Relaxed structures from a DFT study of these cases:
- a 2-atom Rh cluster on α-cristobalite SiO2(101) with 4.9 NH2 per nm²
- a single Rh adatom on α-cristobalite SiO2(101) with 4.9 NH2 per nm²
- a 3-atom Rh cluster on α-cristobalite SiO2(101) with 4.9 NH2 per nm²
- a 4-atom Rh cluster on α-cristobalite SiO2(101) with 4.9 NH2 per nm²
- a 5-atom Rh cluster on α-cristobalite SiO2(101) with 4.9 NH2 per nm²
- a 6-atom Rh cluster on α-cristobalite SiO2(101) with 4.9 NH2 per nm²

They can include metastable forms and reference structures, such as a clean host or a free molecule. Learned potentials proposed many of the starting structures, and made any amorphous part.

A slab (H24N8O56Rh3Si32, net moment 3 μB), relaxed in PBEsol with the first 40 atoms held:
123
Lattice="12.8567 0 0 -2.0524 12.6918 0 0 0 27.6" pbc="T T F"
H 7.08 2.814 2
H 3.353 5.987 2
H -0.375 9.16 2
H 8.755 12.333 2
H 1.73 0.184 2.474
H 10.859 3.357 2.474
H 7.132 6.53 2.474
H 3.405 9.703 2.474
O 5.86 1.102 3.332
O 2.133 4.275 3.332
O 11.262 7.448 3.332
O 7.535 10.621 3.332
Si 6.589 2.542 3.355
Si 2.862 5.715 3.355
Si -0.866 8.888 3.355
Si 8.264 12.061 3.355
Si 2.254 0.294 3.843
O 9.267 0.518 3.774
Si 11.383 3.467 3.843
O 5.539 3.691 3.774
Si 7.656 6.64 3.843
O 1.812 6.864 3.774
Si 3.929 9.813 3.843
O 10.941 10.037 3.774
O 0 2.816 3.898
O 9.129 5.989 3.898
O 5.402 9.162 3.898
O 1.675 12.335 3.898
Si 5.232 0.017 4.345
O 2.383 1.84 4.29
Si 1.505 3.19 4.345
O 11.512 5.013 4.29
Si 10.634 6.363 4.345
O 7.785 8.186 4.29
Si 6.907 9.536 4.345
O 4.058 11.359 4.29
O 7.806 2.578 4.414
O 4.078 5.75 4.414
O 0.351 8.923 4.414
O 9.48 12.096 4.414
Si 9.108 1.722 4.864
O 10.415 2.677 4.881
Si 5.377 4.887 4.858
O 6.683 5.848 4.882
Si 1.651 8.065 4.864
O 2.96 9.02 4.882
Si 10.786 11.24 4.864
O -0.766 12.199 4.88
O 5.276 0.679 5.818
O 1.561 3.842 5.823
O 10.666 6.998 5.838
O 6.868 10.096 5.875
O 5.176 4.258 6.341
O 8.933 1.172 6.384
O 1.429 7.518 6.376
O 10.62 10.691 6.381
Si 4.687 0.468 7.303
Si 0.964 3.632 7.307
Si 10.086 6.796 7.332
O 0.175 2.217 7.351
O 9.251 5.409 7.39
Si 6.359 9.977 7.413
O 1.928 11.704 7.375
O 3.623 1.643 7.634
O -0.065 4.84 7.63
O 5.514 8.616 7.646
O 9.092 8.021 7.699
O 5.373 11.237 7.73
Si 5.773 4.45 7.838
Si 9.53 1.395 7.884
O 3.523 7.004 7.916
Si 2.051 7.666 7.873
Si -1.651 10.899 7.888
O 10.982 0.705 8.041
O 7.246 3.791 7.975
O -0.172 10.254 8.038
O 5.93 6.027 8.184
O 9.685 2.956 8.298
O -1.53 12.458 8.322
O 5.911 0.6 8.363
Si 12.508 1.132 8.439
O 2.164 3.675 8.398
Si 8.739 4.274 8.43
O 11.293 6.822 8.419
O 2.179 9.216 8.352
O 7.663 10.121 8.382
Si 1.363 10.618 8.447
Si 5.015 7.338 8.531
Si 3.451 2.763 8.81
Si -0.253 5.936 8.82
Si 8.901 9.165 8.84
Si 5.156 12.425 8.811
O 8.506 0.69 8.94
O 4.775 3.714 8.899
O 1.066 6.885 8.917
O 10.216 10.129 8.913
N -0.104 1.799 10
N 8.899 4.873 10.032
N 1.651 11.285 10.005
H -0.3 2.804 10.116
H 1.396 12.275 10.138
H 8.381 5.751 10.248
N 3.172 1.983 10.311
N -0.543 5.156 10.319
N 4.852 7.329 10.277
Rh 6.893 7.628 10.333
N 8.81 8.378 10.402
N 4.817 11.789 10.407
H 2.165 1.871 10.504
H 3.815 11.514 10.473
H 11.317 5.078 10.554
H 9.593 7.734 10.579
H 4.45 6.491 10.714
H 12.383 1.278 10.795
H 8.694 4.2 10.773
H 4.536 8.201 10.756
Rh 6.005 10.076 10.769
H 1.349 10.739 10.812
H 3.661 2.337 11.131
H 0.007 5.436 11.128
H 8.669 8.996 11.234
H 5.024 12.458 11.156
Rh 6.571 8.778 12.567

A slab (H24N8O56Rh3Si32, net moment 3 μB), relaxed in rev-vdW-DF2 with the first 40 atoms held:
123
Lattice="12.8567 0 0 -2.0524 12.6918 0 0 0 27.6" pbc="T T F"
H 7.08 2.814 2
H 3.353 5.987 2
H -0.375 9.16 2
H 8.755 12.333 2
H 1.73 0.184 2.474
H 10.859 3.357 2.474
H 7.132 6.53 2.474
H 3.405 9.703 2.474
O 5.86 1.102 3.332
O 2.133 4.275 3.332
O 11.262 7.448 3.332
O 7.535 10.621 3.332
Si 6.589 2.542 3.355
Si 2.862 5.715 3.355
Si -0.866 8.888 3.355
Si 8.264 12.061 3.355
Si 2.254 0.294 3.843
O 9.267 0.518 3.774
Si 11.383 3.467 3.843
O 5.539 3.691 3.774
Si 7.656 6.64 3.843
O 1.812 6.864 3.774
Si 3.929 9.813 3.843
O 10.941 10.037 3.774
O 0 2.816 3.898
O 9.129 5.989 3.898
O 5.402 9.162 3.898
O 1.675 12.335 3.898
Si 5.232 0.017 4.345
O 2.383 1.84 4.29
Si 1.505 3.19 4.345
O 11.512 5.013 4.29
Si 10.634 6.363 4.345
O 7.785 8.186 4.29
Si 6.907 9.536 4.345
O 4.058 11.359 4.29
O 7.806 2.578 4.414
O 4.078 5.75 4.414
O 0.351 8.923 4.414
O 9.48 12.096 4.414
Si 9.106 1.718 4.868
O 10.416 2.677 4.891
Si 5.375 4.884 4.863
O 6.684 5.848 4.892
Si 1.648 8.062 4.867
O 2.962 9.019 4.893
Si 10.784 11.237 4.867
O -0.765 12.198 4.89
O 5.275 0.69 5.819
O 1.564 3.853 5.825
O 10.672 7.009 5.839
O 6.875 10.113 5.875
O 5.175 4.228 6.337
O 8.925 1.139 6.379
O 1.407 7.494 6.37
O 10.608 10.662 6.375
Si 4.704 0.465 7.314
Si 0.979 3.627 7.315
Si 10.105 6.787 7.339
O 0.209 2.197 7.35
O 9.29 5.384 7.384
Si 6.379 9.971 7.42
O 1.961 11.689 7.378
O 5.551 8.591 7.635
O 3.627 1.626 7.673
O -0.067 4.819 7.661
O 9.091 7.994 7.73
Si 5.811 4.419 7.822
O 3.545 6.949 7.834
Si 2.075 7.632 7.85
O 5.372 11.206 7.777
Si 9.567 1.349 7.864
O 7.286 3.749 7.93
Si -1.61 10.861 7.863
O 11.021 0.642 7.972
O -0.133 10.193 7.961
O 5.979 6.004 8.148
O 9.743 2.917 8.264
O 2.24 9.184 8.323
O -1.465 12.425 8.288
O 5.94 0.604 8.366
Si 12.539 1.083 8.41
O 2.186 3.68 8.405
Si 8.781 4.226 8.407
O 11.316 6.826 8.427
O 7.687 10.112 8.39
Si 1.391 10.574 8.42
Si 5.025 7.294 8.47
Si 3.473 2.771 8.835
Si -0.235 5.934 8.844
Si 5.176 12.422 8.837
O 8.553 0.661 8.943
O 4.815 3.706 8.903
O 1.105 6.865 8.921
Si 8.931 9.165 8.852
O 10.263 10.11 8.914
N -0.128 1.718 9.993
N 8.918 4.796 10.024
N 1.614 11.21 10.002
H -0.353 2.708 10.139
N 4.851 7.307 10.217
H 1.324 12.179 10.168
H 8.386 5.651 10.269
N 3.218 2.037 10.363
N -0.509 5.191 10.363
Rh 6.905 7.64 10.372
N 8.838 8.411 10.438
N 4.849 11.841 10.459
H 2.231 1.904 10.605
H 11.365 5.1 10.636
H 4.458 6.462 10.649
H 9.619 7.767 10.623
H 3.856 11.572 10.561
H 4.475 8.159 10.676
H 12.379 1.16 10.772
H 8.75 4.1 10.753
H 1.354 10.624 10.794
Rh 6.003 10.082 10.934
H 3.75 2.379 11.159
H 0.08 5.44 11.153
H 8.754 9.064 11.237
H 5.078 12.533 11.181
Rh 6.511 8.658 12.685

A slab (H24N8O56Rh4Si32), relaxed in r2SCAN+rVV10 with the first 40 atoms held:
124
Lattice="12.8567 0 0 -2.0524 12.6918 0 0 0 27.6" pbc="T T F"
H 7.08 2.814 2
H 3.353 5.987 2
H -0.375 9.16 2
H 8.755 12.333 2
H 1.73 0.184 2.474
H 10.859 3.357 2.474
H 7.132 6.53 2.474
H 3.405 9.703 2.474
O 5.86 1.102 3.332
O 2.133 4.275 3.332
O 11.262 7.448 3.332
O 7.535 10.621 3.332
Si 6.589 2.542 3.355
Si 2.862 5.715 3.355
Si -0.866 8.888 3.355
Si 8.264 12.061 3.355
Si 2.254 0.294 3.843
O 9.267 0.518 3.774
Si 11.383 3.467 3.843
O 5.539 3.691 3.774
Si 7.656 6.64 3.843
O 1.812 6.864 3.774
Si 3.929 9.813 3.843
O 10.941 10.037 3.774
O 0 2.816 3.898
O 9.129 5.989 3.898
O 5.402 9.162 3.898
O 1.675 12.335 3.898
Si 5.232 0.017 4.345
O 2.383 1.84 4.29
Si 1.505 3.19 4.345
O 11.512 5.013 4.29
Si 10.634 6.363 4.345
O 7.785 8.186 4.29
Si 6.907 9.536 4.345
O 4.058 11.359 4.29
O 7.806 2.578 4.414
O 4.078 5.75 4.414
O 0.351 8.923 4.414
O 9.48 12.096 4.414
Si 5.374 4.895 4.84
Si 1.652 8.068 4.844
Si 10.777 11.238 4.847
Si 9.105 1.718 4.856
O 10.409 2.674 4.866
O 6.683 5.841 4.866
O 2.954 9.023 4.865
O -0.774 12.19 4.866
O 5.234 0.644 5.838
O 1.542 3.826 5.824
O 6.96 10.169 5.826
O 10.676 6.961 5.851
O 5.128 4.323 6.325
O 1.464 7.494 6.339
O 10.561 10.642 6.331
O 8.93 1.15 6.362
O 0.237 2.043 7.244
Si 4.681 0.361 7.329
Si 0.961 3.486 7.284
O 9.363 5.238 7.33
Si 10.111 6.668 7.334
O 5.67 8.422 7.286
Si 6.384 9.872 7.301
O 1.845 11.637 7.321
O -0.094 4.643 7.693
O 9.074 7.834 7.744
O 5.326 11.028 7.683
O 3.668 1.519 7.803
O 7.24 3.787 7.798
Si 5.778 4.457 7.793
Si 2.075 7.649 7.827
Si -1.692 10.783 7.824
Si 9.488 1.272 7.879
O 3.555 7.027 7.901
O -0.223 10.118 7.899
O 10.969 0.644 8.015
O 5.942 5.997 8.265
O 2.17 9.188 8.304
O -1.547 12.333 8.259
O 5.907 0.359 8.379
Si 12.505 1.017 8.355
O 9.586 2.812 8.371
O 2.143 3.518 8.37
Si 8.71 4.173 8.365
O 11.315 6.693 8.425
Si 5.066 7.356 8.364
O 7.595 9.928 8.376
Si 1.277 10.537 8.365
O 4.82 3.642 8.811
Si -0.226 5.824 8.781
O 1.058 6.827 8.789
Si 8.874 9.033 8.812
O 10.173 10.006 8.839
Si 5.145 12.179 8.816
O 8.512 0.437 8.862
Si 3.457 2.731 8.873
N -0.232 1.759 9.894
N 8.686 4.826 9.945
N 5.246 8.033 9.954
H 4.923 9.001 10.031
N 1.418 11.159 9.95
H 7.889 5.406 10.18
H 6.237 8.04 10.22
H 0.9 12.004 10.157
H 0.709 1.822 10.272
N 8.535 8.316 10.325
N 4.891 11.479 10.347
N 3.212 2.059 10.434
H -0.281 4.144 10.403
N -0.206 5.159 10.371
H 9.038 7.461 10.531
H 12.007 1.405 10.612
H 3.925 11.386 10.636
H 8.845 4.173 10.699
H 1.301 10.495 10.705
H 3.909 1.432 10.815
Rh 1.977 5.881 10.837
Rh 3.985 4.41 10.917
H -0.805 5.557 11.082
H 8.513 8.901 11.147
H 5.48 11.739 11.121
H 2.808 2.65 11.184
Rh 4.181 6.765 11.398
Rh 2.988 5.269 12.93

A slab (H24N8O56Rh4Si32), relaxed in r2SCAN+rVV10 with the first 40 atoms held:
124
Lattice="12.8567 0 0 -2.0524 12.6918 0 0 0 27.6" pbc="T T F"
H 7.08 2.814 2
H 3.353 5.987 2
H -0.375 9.16 2
H 8.755 12.333 2
H 1.73 0.184 2.474
H 10.859 3.357 2.474
H 7.132 6.53 2.474
H 3.405 9.703 2.474
O 5.86 1.102 3.332
O 2.133 4.275 3.332
O 11.262 7.448 3.332
O 7.535 10.621 3.332
Si 6.589 2.542 3.355
Si 2.862 5.715 3.355
Si -0.866 8.888 3.355
Si 8.264 12.061 3.355
Si 2.254 0.294 3.843
O 9.267 0.518 3.774
Si 11.383 3.467 3.843
O 5.539 3.691 3.774
Si 7.656 6.64 3.843
O 1.812 6.864 3.774
Si 3.929 9.813 3.843
O 10.941 10.037 3.774
O 0 2.816 3.898
O 9.129 5.989 3.898
O 5.402 9.162 3.898
O 1.675 12.335 3.898
Si 5.232 0.017 4.345
O 2.383 1.84 4.29
Si 1.505 3.19 4.345
O 11.512 5.013 4.29
Si 10.634 6.363 4.345
O 7.785 8.186 4.29
Si 6.907 9.536 4.345
O 4.058 11.359 4.29
O 7.806 2.578 4.414
O 4.078 5.75 4.414
O 0.351 8.923 4.414
O 9.48 12.096 4.414
Si 5.375 4.895 4.843
Si 1.653 8.067 4.843
Si 10.778 11.239 4.849
Si 9.103 1.719 4.853
O 10.409 2.672 4.866
O 6.684 5.842 4.865
O 2.953 9.025 4.864
O -0.774 12.192 4.866
O 5.236 0.642 5.839
O 1.53 3.826 5.823
O 6.964 10.173 5.824
O 10.68 6.953 5.854
O 5.143 4.328 6.335
O 1.474 7.478 6.331
O 10.574 10.66 6.341
O 8.899 1.15 6.353
Si 4.696 0.358 7.333
O 0.201 2.083 7.281
Si 0.958 3.51 7.29
O 9.379 5.218 7.332
Si 10.116 6.655 7.338
O 5.669 8.416 7.266
Si 6.386 9.865 7.296
O 1.847 11.644 7.338
O -0.074 4.673 7.72
O 9.067 7.815 7.739
O 5.325 11.016 7.686
O 3.68 1.52 7.805
O 7.251 3.782 7.818
Si 5.794 4.466 7.804
Si 2.089 7.64 7.817
Si -1.691 10.783 7.84
O 10.978 0.608 7.908
Si 9.499 1.249 7.852
O 3.567 7.014 7.903
O -0.217 10.132 7.918
O 2.166 3.539 8.348
O 5.962 6.005 8.275
O 2.19 9.185 8.267
O -1.563 12.326 8.322
O 5.926 0.362 8.377
Si 12.488 1.008 8.354
O 9.61 2.787 8.36
Si 8.733 4.15 8.369
O 11.304 6.692 8.444
Si 5.077 7.361 8.363
O 7.595 9.911 8.373
Si 1.294 10.526 8.369
Si 3.479 2.756 8.836
O 4.824 3.669 8.829
Si -0.23 5.842 8.824
O 1.06 6.845 8.784
Si 8.874 9.015 8.807
O 10.174 9.986 8.837
Si 5.161 12.174 8.816
O 8.538 0.418 8.854
N -0.198 1.688 9.91
N 5.279 8.064 9.937
N 8.723 4.796 9.952
H 4.984 9.042 10
N 1.467 11.099 9.97
H 12.288 2.622 10.052
H 7.917 5.357 10.202
H 6.271 8.046 10.199
H 0.922 11.908 10.236
N 8.538 8.299 10.321
N 4.912 11.481 10.348
N -0.364 5.221 10.402
N 3.269 2.344 10.493
H 9.043 7.445 10.525
H 3.949 11.369 10.641
H 12.428 1.111 10.706
H 8.913 4.145 10.701
H 1.419 10.399 10.7
H 2.316 2.171 10.79
H 0.37 4.67 10.868
Rh 1.925 6.168 10.888
H 3.91 1.711 10.954
Rh 3.807 4.541 10.978
H 11.808 5.572 11.055
H 8.522 8.885 11.144
H 5.504 11.738 11.121
Rh 4.164 6.904 11.425
Rh 2.893 5.504 12.983

A slab (H24N8O56Rh4Si32, net moment 2 μB), relaxed in r2SCAN+rVV10 with the first 40 atoms held:
124
Lattice="12.8567 0 0 -2.0524 12.6918 0 0 0 27.6" pbc="T T F"
H 7.08 2.814 2
H 3.353 5.987 2
H -0.375 9.16 2
H 8.755 12.333 2
H 1.73 0.184 2.474
H 10.859 3.357 2.474
H 7.132 6.53 2.474
H 3.405 9.703 2.474
O 5.86 1.102 3.332
O 2.133 4.275 3.332
O 11.262 7.448 3.332
O 7.535 10.621 3.332
Si 6.589 2.542 3.355
Si 2.862 5.715 3.355
Si -0.866 8.888 3.355
Si 8.264 12.061 3.355
Si 2.254 0.294 3.843
O 9.267 0.518 3.774
Si 11.383 3.467 3.843
O 5.539 3.691 3.774
Si 7.656 6.64 3.843
O 1.812 6.864 3.774
Si 3.929 9.813 3.843
O 10.941 10.037 3.774
O 0 2.816 3.898
O 9.129 5.989 3.898
O 5.402 9.162 3.898
O 1.675 12.335 3.898
Si 5.232 0.017 4.345
O 2.383 1.84 4.29
Si 1.505 3.19 4.345
O 11.512 5.013 4.29
Si 10.634 6.363 4.345
O 7.785 8.186 4.29
Si 6.907 9.536 4.345
O 4.058 11.359 4.29
O 7.806 2.578 4.414
O 4.078 5.75 4.414
O 0.351 8.923 4.414
O 9.48 12.096 4.414
Si 9.101 1.719 4.848
Si 5.378 4.894 4.846
Si 1.653 8.068 4.838
O 10.41 2.669 4.868
O 6.684 5.843 4.864
O 2.95 9.028 4.864
Si 10.776 11.237 4.855
O -0.775 12.193 4.866
O 5.238 0.641 5.841
O 1.52 3.821 5.831
O 10.693 6.967 5.844
O 6.945 10.188 5.817
O 8.866 1.148 6.338
O 5.193 4.302 6.337
O 1.477 7.463 6.32
O 10.582 10.67 6.358
Si 4.716 0.368 7.342
O 0.211 2.064 7.286
Si 0.948 3.498 7.297
O 9.365 5.275 7.345
Si 10.1 6.711 7.322
O 5.656 8.465 7.3
Si 6.385 9.898 7.304
O 1.857 11.664 7.369
O -0.1 4.649 7.742
O 9.074 7.895 7.681
O 5.349 11.069 7.71
O 10.965 0.605 7.831
Si 9.488 1.263 7.823
O 3.697 1.545 7.8
Si 5.828 4.509 7.812
Si 2.141 7.635 7.784
O 7.267 3.786 7.917
O 3.597 6.984 7.877
O -0.197 10.141 7.921
Si -1.679 10.775 7.859
O 5.983 6.042 8.237
O 2.217 9.182 8.227
Si 12.454 0.987 8.333
O 9.634 2.804 8.308
O 7.62 9.954 8.349
O -1.566 12.326 8.346
O 5.932 0.401 8.395
O 2.152 3.543 8.364
Si 8.775 4.184 8.392
O 11.312 6.735 8.416
Si 5.098 7.404 8.423
Si 1.319 10.514 8.374
Si 3.496 2.783 8.81
O 4.796 3.756 8.834
Si -0.229 5.883 8.77
O 1.079 6.856 8.755
Si 8.875 9.043 8.819
Si 5.171 12.22 8.847
O 8.549 0.463 8.86
O 10.212 9.969 8.876
N 12.505 1.67 9.911
N 8.939 4.828 9.956
N 5.274 8 9.985
N 1.499 11.036 9.991
H 11.767 2.345 10.084
H 8.737 5.815 10.089
H 5.079 9 10.051
N 8.584 8.322 10.329
H 0.964 11.837 10.294
N -0.19 5.329 10.422
N 4.882 11.674 10.418
N 3.325 2.438 10.5
H -0.009 4.338 10.544
H 7.6 8.142 10.531
H 3.964 11.309 10.634
H 12.494 0.999 10.668
H 8.575 4.3 10.736
H 1.462 10.311 10.697
H 2.39 2.227 10.825
Rh 3.782 4.622 10.906
Rh 1.777 6.305 10.875
H 4.004 1.844 10.961
H 11.89 5.592 11.017
H 5.605 11.268 10.988
H 9.071 8.654 11.146
H 2.691 7.715 11.199
Rh 4.172 6.991 11.371
Rh 2.815 5.468 12.896

A slab (H24N8O56Rh4Si32, net moment 2 μB), relaxed in r2SCAN+rVV10 with the first 40 atoms held:
124
Lattice="12.8567 0 0 -2.0524 12.6918 0 0 0 27.6" pbc="T T F"
H 7.08 2.814 2
H 3.353 5.987 2
H -0.375 9.16 2
H 8.755 12.333 2
H 1.73 0.184 2.474
H 10.859 3.357 2.474
H 7.132 6.53 2.474
H 3.405 9.703 2.474
O 5.86 1.102 3.332
O 2.133 4.275 3.332
O 11.262 7.448 3.332
O 7.535 10.621 3.332
Si 6.589 2.542 3.355
Si 2.862 5.715 3.355
Si -0.866 8.888 3.355
Si 8.264 12.061 3.355
Si 2.254 0.294 3.843
O 9.267 0.518 3.774
Si 11.383 3.467 3.843
O 5.539 3.691 3.774
Si 7.656 6.64 3.843
O 1.812 6.864 3.774
Si 3.929 9.813 3.843
O 10.941 10.037 3.774
O 0 2.816 3.898
O 9.129 5.989 3.898
O 5.402 9.162 3.898
O 1.675 12.335 3.898
Si 5.232 0.017 4.345
O 2.383 1.84 4.29
Si 1.505 3.19 4.345
O 11.512 5.013 4.29
Si 10.634 6.363 4.345
O 7.785 8.186 4.29
Si 6.907 9.536 4.345
O 4.058 11.359 4.29
O 7.806 2.578 4.414
O 4.078 5.75 4.414
O 0.351 8.923 4.414
O 9.48 12.096 4.414
Si 9.102 1.722 4.849
Si 5.372 4.888 4.843
Si 1.647 8.067 4.844
Si 10.784 11.244 4.837
O 10.409 2.674 4.867
O 6.685 5.832 4.867
O 2.95 9.021 4.863
O -0.774 12.201 4.864
O 5.289 0.689 5.807
O 1.568 3.845 5.819
O 10.694 6.992 5.841
O 6.91 10.058 5.882
O 5.157 4.21 6.296
O 1.385 7.508 6.332
O 10.612 10.679 6.333
O 8.904 1.17 6.357
Si 4.761 0.361 7.288
O 0.242 2.143 7.275
Si 1.04 3.543 7.303
O 2.015 11.6 7.267
O 9.489 5.279 7.372
Si 10.216 6.726 7.352
Si 6.427 9.77 7.418
O 5.715 8.359 7.573
O 3.662 1.456 7.728
O 3.601 7.07 7.658
Si 9.542 1.293 7.836
O 7.31 3.739 7.805
Si 5.803 4.344 7.764
O 0.004 4.688 7.766
Si 2.125 7.644 7.766
O 9.208 7.877 7.847
Si -1.589 10.875 7.794
O 5.419 11.003 7.788
O 11.019 0.647 7.862
O -0.125 10.219 7.875
O 5.938 5.89 8.162
O -1.465 12.423 8.249
O 6.007 0.43 8.316
Si 12.523 1.053 8.317
O 9.675 2.839 8.335
Si 8.771 4.187 8.311
O 2.194 9.166 8.303
Si 1.396 10.558 8.338
O 2.26 3.545 8.362
O 11.442 6.777 8.415
O 7.739 9.934 8.389
Si 4.972 7.217 8.604
Si 3.532 2.649 8.819
O 4.904 3.511 8.823
Si -0.12 5.892 8.83
O 1.204 6.817 8.834
O 10.293 10.133 8.831
Si 5.226 12.237 8.792
O 8.584 0.501 8.874
Si 9.03 9.114 8.874
N -0.227 1.702 9.904
N 8.613 4.947 9.879
N 1.599 11.236 9.892
Rh 7.059 6.633 9.955
H 12.052 2.52 10.062
H 3.068 6.224 10.11
N 4.079 6.289 10.073
H 1.347 12.206 10.051
H 9.51 5.231 10.264
N 3.266 2.027 10.381
N -0.434 5.213 10.376
H 4.515 5.452 10.44
N 4.909 11.687 10.42
H 9.874 7.744 10.549
H 3.961 11.309 10.486
H 8.162 4.375 10.588
H 0.217 4.486 10.65
N 9.319 8.602 10.571
H 12.458 1.043 10.653
H 2.3 1.959 10.675
H 1.365 10.674 10.698
Rh 5.031 7.984 10.755
H 9.9 9.31 11.017
Rh 6.218 10.042 10.96
H 3.863 2.314 11.141
H -0.507 5.863 11.148
H 4.983 12.422 11.118
Rh 7.622 8.201 11.616

A slab (H24N8O56Rh4Si32, net moment 2 μB), relaxed in r2SCAN+rVV10 with the first 40 atoms held:
124
Lattice="12.8567 0 0 -2.0524 12.6918 0 0 0 27.6" pbc="T T F"
H 7.08 2.814 2
H 3.353 5.987 2
H -0.375 9.16 2
H 8.755 12.333 2
H 1.73 0.184 2.474
H 10.859 3.357 2.474
H 7.132 6.53 2.474
H 3.405 9.703 2.474
O 5.86 1.102 3.332
O 2.133 4.275 3.332
O 11.262 7.448 3.332
O 7.535 10.621 3.332
Si 6.589 2.542 3.355
Si 2.862 5.715 3.355
Si -0.866 8.888 3.355
Si 8.264 12.061 3.355
Si 2.254 0.294 3.843
O 9.267 0.518 3.774
Si 11.383 3.467 3.843
O 5.539 3.691 3.774
Si 7.656 6.64 3.843
O 1.812 6.864 3.774
Si 3.929 9.813 3.843
O 10.941 10.037 3.774
O 0 2.816 3.898
O 9.129 5.989 3.898
O 5.402 9.162 3.898
O 1.675 12.335 3.898
Si 5.232 0.017 4.345
O 2.383 1.84 4.29
Si 1.505 3.19 4.345
O 11.512 5.013 4.29
Si 10.634 6.363 4.345
O 7.785 8.186 4.29
Si 6.907 9.536 4.345
O 4.058 11.359 4.29
O 7.806 2.578 4.414
O 4.078 5.75 4.414
O 0.351 8.923 4.414
O 9.48 12.096 4.414
Si 9.104 1.721 4.849
Si 1.648 8.068 4.84
Si 10.782 11.241 4.842
O 10.408 2.674 4.866
Si 5.373 4.892 4.85
O 6.681 5.843 4.867
O 2.956 9.015 4.865
O -0.774 12.197 4.864
O 5.293 0.655 5.824
O 1.52 3.817 5.835
O 10.659 6.98 5.836
O 6.955 10.133 5.852
O 8.911 1.141 6.344
O 5.145 4.322 6.345
O 1.42 7.483 6.323
O 10.607 10.65 6.331
Si 4.729 0.331 7.298
O 0.19 2.13 7.334
Si 0.983 3.542 7.333
O 9.336 5.226 7.282
Si 10.112 6.644 7.313
Si 6.429 9.828 7.347
O 1.988 11.564 7.266
O 5.728 8.376 7.358
O 3.654 1.463 7.702
O 3.583 6.938 7.736
Si 9.516 1.255 7.839
O 7.248 3.744 7.824
Si 5.771 4.392 7.831
O -0.022 4.704 7.806
Si 2.117 7.606 7.771
O 9.076 7.804 7.764
Si -1.604 10.814 7.803
O 5.367 10.963 7.778
O 10.991 0.608 7.911
O -0.128 10.184 7.865
O 2.274 9.147 8.238
O 9.634 2.798 8.333
Si 8.737 4.146 8.33
Si 1.383 10.495 8.343
O -1.507 12.359 8.255
O 5.947 0.389 8.367
Si 12.503 1.008 8.361
O 2.221 3.524 8.369
O 5.907 5.921 8.371
O 11.312 6.662 8.378
Si 5.042 7.297 8.354
O 7.642 9.889 8.425
O 8.531 0.451 8.837
Si 3.496 2.634 8.818
O 4.83 3.558 8.848
O 1.186 6.783 8.806
Si 8.947 9.018 8.815
O 10.24 10.01 8.783
Si 5.167 12.188 8.818
Si -0.208 5.921 8.884
N 8.771 4.81 9.909
N 4.997 7.929 9.94
N 1.573 11.169 9.932
N -0.182 1.579 9.962
H 1.246 12.134 10.025
H 8.039 5.48 10.11
H 4.301 8.649 10.102
H 12.172 2.422 10.207
H 2.566 11.172 10.195
N 4.809 11.51 10.347
N 3.251 1.954 10.358
N 8.916 8.447 10.435
N -0.301 5.342 10.502
H 2.287 1.815 10.635
H 9.107 7.467 10.602
H 5.393 10.739 10.643
H 12.575 0.891 10.698
H 8.834 4.154 10.674
H 4.919 7.25 10.685
Rh 11.069 9.237 10.834
H 0.345 4.655 10.869
Rh 0.311 7.526 10.867
H 11.665 5.324 10.976
H 3.813 2.259 11.136
H 8.24 8.798 11.098
H 4.674 12.14 11.126
Rh 0.517 9.917 11.338
Rh -0.788 8.43 12.806
